1. InAl4Sb5 in Cm, Si substituting for Sb (site 2 of 5), 1 in 15: DFT (PBEsol) (remark: doubtful) substitution energy 0.98 eV
2. MAX-phase CGaMo2, substitutional nitrogen on the carbon site (N_C), 12.5% N: DFT (PBEsol) cell length a 3.026 Å, lattice constant c 13.09 Å, average of the 6 shortest interatomic distances from the doping site 2.095 Å, atomic volume change ΔΩ/Ω0 -0.155 %
3. GeSe6Sn2 in No. 162, ultrathin sheet, 2 layers: PET-OMAD-S+D3(BJ) (machine-learned potential) energy of cleavage 0.63 J/m2
4. Ge7Si in No. 31, substitutional aluminum on the silicon site (Al_Si), 1 in 4: r2SCAN meta-GGA cell length a 3.987 Å, b 13.17 Å, lattice constant c 6.875 Å, average of the 4 shortest interatomic distances from the doping site 2.447 Å, atomic volume change ΔΩ/Ω0 0.695 %